At the HSE06 at r2SCAN's lattice level, a pair made of Si on the C site and Si on the C site (Si_{C}–Si_{C}) in 4H-silicon carbide (4H polytype, charge state +1, point group Cs) shows a mean Si–Si distance (defect Si to 4 neighbours) of 2.182 angstrom.